Simulation summary

- ZnLaSbS (R-3m), point defect Sc_{La}, substituted fraction x = 1/8: HSE06 (remark: doubtful: it includes the strain energy of another functional's geometry) substitution energy E_sub 1.2 eV
- Zr3S4Se2 (P-3m1), point defect Te_{Se}, substituted fraction x = 1/14: HSE06+D3(BJ) (remark: doubtful: it includes the strain energy of another functional's geometry) substitution energy E_sub 0.9 eV
- MgC2 (P4_2/mnm), point defect Ag_{Mg}, substituted fraction x = 1/16: PBEsol substitution energy E_sub 3.5 eV
- PtCo3Fe3Mn (P4mm), point defect Ag_{Mn}, substituted fraction x = 1/4: PET-OMat-S (machine-learned potential) (remark: not the ground state) substitution energy E_sub 1.0 eV
- Ge4STe3 (Cm), point defect I_{Te} (site 1 of 4), substituted fraction x = 1/12: r²SCAN substitution energy E_sub 0.9 eV
- Hf2Be17 (R-3m), point defect Ti_{Hf}, substituted fraction x = 1/4: rVV10 substitution energy E_sub 0.3 eV
- CdCaK2Sb2 (P-4m2), point defect Zn_{Cd}, substituted fraction x = 1/4: PBEsol substitution energy E_sub 0.4 eV
- Bi2Cd (I4_122), point defect In_{Cd}, substituted fraction x = 1/8: r²SCAN substitution energy E_sub -0.1 eV
- TaIr (Pmma), Mo substituting for Ta (site 2 of 2), 1 in 12: r²SCAN substitution energy E_sub 0.5 eV
- I (C2), point defect Te_{I} (site 3 of 4), substituted fraction x = 1/24: TM (remark: doubtful: it includes the strain energy of another functional's geometry) substitution energy E_sub 0.7 eV
- AlAgZr (P6_3/mmc), point defect Hg_{Al}, substituted fraction x = 1/12: r²SCAN substitution energy E_sub 0.6 eV
- ULi2N2 (P-3m1), point defect P_{N}, substituted fraction x = 1/18: HSE06 (remark: doubtful: it includes the strain energy of another functional's geometry) substitution energy E_sub 1.5 eV
- alpha-Li2IrO3 (C2/m), Rh substituting for Ir, 1 in 6: r²SCAN (remark: doubtful) substitution energy E_sub -0.2 eV
- V4NbZr (F-43m), point defect Mn_{V}, substituted fraction x = 1/16: PBEsol substitution energy E_sub -1.0 eV
- SnLa2SrO6 (R-3), point defect K_{Sr}, substituted fraction x = 1/4: MACE-MPA-0 (machine-learned potential) substitution energy E_sub 3.0 eV
- TaBiBa2O6 (R-3), point defect Al_{Ta}, substituted fraction x = 1/4: PET-OMat-S (machine-learned potential) substitution energy E_sub 4.0 eV
- Al3PAs2 (Pm), point defect C_{P} (site 1 of 2), substituted fraction x = 1/8: LDA (remark: doubtful: it includes the strain energy of another functional's geometry) substitution energy E_sub 2.6 eV
- Ga2Pt9Nb (P4/mmm), point defect Ge_{Ga}, substituted fraction x = 1/4: PBEsol substitution energy E_sub 0.8 eV
- Ag3CsF6 (P1), point defect Cd_{Ag} (site 1 of 3), substituted fraction x = 1/9: PBEsol substitution energy E_sub -2.7 eV
- ZnCd5S5Te (P3m1), point defect Hg_{Cd} (site 3 of 5), substituted fraction x = 1/20: r²SCAN substitution energy E_sub 1.2 eV
- c-Zr3N4, point defect K_{Zr}, substituted fraction x = 1/12: MACE-MPA-0+D3(BJ) (machine-learned potential) substitution energy E_sub 7.4 eV
- triclinic CaGe2O5, point defect Re_{Ca}, substituted fraction x = 1/4: LDA (remark: doubtful: it includes the strain energy of another functional's geometry) substitution energy E_sub 10.4 eV
- AlSc7N8 (P2/m), point defect C_{N} (site 3 of 4), substituted fraction x = 1/16: r²SCAN substitution energy E_sub 4.2 eV
- Pd2HfTe6 (P-3m1), point defect Sn_{Pd}, substituted fraction x = 1/8: TM (remark: doubtful: it includes the strain energy of another functional's geometry) substitution energy E_sub 0.4 eV
- Pt2MoSi3 (Pmc2_1), substitutional vanadium impurity at the molybdenum site, substituted fraction x = 1/4: vdW-DF3-opt1 substitution energy E_sub 0.0 eV
- Sn3InTe4 (P4/mmm), point defect Pb_{Sn} (site 1 of 2), substituted fraction x = 1/12: r²SCAN substitution energy E_sub -0.4 eV
- CoMnO3 (R-3), V substituting for Mn, 1 in 8: r²SCAN (remark: doubtful) substitution energy E_sub -1.2 eV
- beta-InSe (P63/mmc), Zn substituting for Se, 1 in 16: optB86b-vdW (remark: doubtful: it includes the strain energy of another functional's geometry) substitution energy E_sub 2.6 eV
- AgNi3Ca2Sb4 (P-4m2), point defect Au_{Ag}, substituted fraction x = 1/4: r²SCAN+SOC (remark: doubtful: it includes the strain energy of another functional's geometry) substitution energy E_sub -0.3 eV
- Pt9NbSc2 (P4/mmm), point defect Ni_{Pt} (site 2 of 4), substituted fraction x = 1/18: r²SCAN substitution energy E_sub 0.8 eV
- CdCaC2O6 (R-3), point defect Ag_{Ca}, substituted fraction x = 1/4: HSE06 (remark: doubtful: it includes the strain energy of another functional's geometry) substitution energy E_sub 8.1 eV
- Al2ZnSc2 (P4/mbm), point defect Sn_{Al}, substituted fraction x = 1/16: OFR2 (remark: doubtful: it includes the strain energy of another functional's geometry) substitution energy E_sub -0.1 eV